DFT results

Crystal, Space group, Method, Result
ScPtCuAl, F-43m, HSE06, density of states within about 0.2 eV of the Fermi energy 0.378 states/eV per atom; mean Fermi velocity ⟨vF⟩ 6.892 10⁵ m/s
In4SSe5, C2/m, PET-OMAD-S (machine-learned potential), bulk elastic modulus 41 GPa
RhGeS, P21/c, r2SCAN, calculated band gap 0.00 eV
LaTlInSbSe4, P2/m, PBEsol, ΔHf -0.81 eV atom⁻¹